Calculated properties

* AsCaIr (space group Cmcm, No. 63): DFT (r2SCAN) field gradient Vzz (Ca) 0.79 ×10²¹ V/m², field gradient's asymmetry (Ca) 0.30, quadrupole coupling size (Ca) 0.776 MHz, highest NQR line (Ca) 0.165 MHz, field gradient Vzz (As) 5.05 ×10²¹ V/m², field gradient's asymmetry (As) 0.61
* BiCO3 (space group R-3m): r2SCAN+rVV10 field gradient Vzz (Bi) -164 ×10²¹ V/m², field gradient's asymmetry (Bi) 0.00, quadrupole coupling size (Bi) 1675 MHz, highest NQR line (Bi) 279 MHz, field gradient Vzz (C) 3.76 ×10²¹ V/m², field gradient's asymmetry (C) 0.00
* Sc4CoRhCu2 (space group R-3m): DFT (r2SCAN) field gradient Vzz (Cu) 0.20 ×10²¹ V/m², field gradient's asymmetry (Cu) 0.00, quadrupole coupling size (Cu) 1.06 MHz, highest NQR line (Cu) 0.530 MHz
* C15H10N2S (space group P-1): r2SCAN+rVV10 field gradient Vzz (S) 19.0 ×10²¹ V/m², field gradient's asymmetry (S) 0.93, quadrupole coupling size (S) 31.8 MHz, highest NQR line (S) 18.1 MHz
* NaO₈PuSeW (space group I4̄, No. 82): r2SCAN+U field gradient Vzz (Se) 2.35 ×10²¹ V/m², field gradient's asymmetry (Se) 0.14
* I₈K₂PaRb (space group P2/m, No. 10): r2SCAN+rVV10 field gradient Vzz (Rb) -4.72 ×10²¹ V/m², field gradient's asymmetry (Rb) 0.20, quadrupole coupling size (Rb) 15.2 MHz, highest NQR line (Rb) 7.66 MHz, field gradient Vzz (K) 1.33 ×10²¹ V/m², field gradient's asymmetry (K) 0.18
* CoGe₂RhY (space group I4̄m2, No. 119): DFT (r2SCAN) field gradient Vzz (Y) -3.55 ×10²¹ V/m², field gradient's asymmetry (Y) 0.00, field gradient Vzz (Co) -0.21 ×10²¹ V/m², field gradient's asymmetry (Co) 0.17, quadrupole coupling size (Co) 2.15 MHz, highest NQR line (Co) 0.459 MHz
* Bi₄La₃Y (space group Cmmm, No. 65): r2SCAN+rVV10 field gradient Vzz (Y) -0.20 ×10²¹ V/m², field gradient's asymmetry (Y) 0.68